First-principles data

CoAg (P6̄m2, hexagonal) (ε_[112̄0] = -1.2%, uniaxial) was studied in EAM (force field), where its energy relative to the unstrained structure equals 0.952 meV per atom and its uniaxial stress (tension positive) equals -1.810 GPa.

Within PBE, willemite-II Si₃N₄ (ε_[001] = -1.5%, uniaxial) is found to have a mass per unit volume of 3.429 g/cm3, an average nearest-neighbor distance of 1.752 Å, a minimum first-shell distance around Si of 1.752 Å, a longest Si bond length in the first coordination shell of 1.755 Å and a mean transverse strain ε_trans of 0.508 %. In experiments on unstrained Si3N4 (phase not stated), the density is 3.2 g/cm³.

Pd was studied in GFN1-xTB (tight binding), where its longitudinal sound velocity v_l (polycrystalline) equals 3.863 km s⁻¹, its v_t (polycrystal) equals 1.065 km s⁻¹ and its θ_D from the mean sound velocity equals 144.0 K. In the lab, Pd (Fm-3m) shows a longitudinal speed of sound of 4.57 km/s (ultrasonic), a transverse speed of sound of 1932 m/s (polycrystal, 293 K) and a Debye temperature of 275 K.

Within r²SCAN+rVV10, Ti2Cl3I3 (Pm) (+2.25% uniaxial strain along [010]) is found to have a largest local spin magnetic moment μ_spin of 0.033 μ_B.